Simulation summary

## Zn5HgS5Se (P3m1)
PBEsol results
elastic Debye temperature: 288.5 K

## Mo5WN3 (P3m1)
r2SCAN results
density of states within about 0.2 eV of the Fermi level: 0.525 states/eV per atom

## InSiTe3 (P-31m), -0.8% uniaxial strain along [1-100]
MACE-MPA-0+D3(BJ) (machine-learned potential) results
energy relative to the unstrained cell: 0.337 meV/atom
uniaxial stress, positive in tension: -0.442 GPa

## tetragonal scheelite VBiO4, -3% equibiaxial strain in (110)
rev-vdW-DF2 results
calculated smallest direct gap: 2.093 eV

## Au4BP (P4/mmm)
mBEEF results
formation energy: 0.4 eV per atom

## Ca2MgS3 (Immm)
r2SCAN results
volume: 21 Å³ per atom

## Zn2MgS3 (P-4m2)
HISS+SOC results
calculated smallest direct gap: 4.127 eV

## La2Cu2GeSn (P-6m2)
PBEsol+SOC results
calculated band gap: 0.0 eV

## VCrB2 (Amm2)
PET-MAD-S 1.6 (machine-learned potential) results
lowest optical phonon at the zone centre (negative if imaginary): 276.2 cm⁻¹

## ZnC4H4O4 (C2)
r2SCAN results
calculated smallest direct gap: 5.744 eV

## AlCuSc2 (P4/mmm)
PET-OMat-S (machine-learned potential) results
lowest optical phonon at the zone centre (negative if imaginary): 127.8 cm⁻¹

## ordered In0.25Al0.75Sb (Amm2)
LDA results
volume: 30 Å³ per atom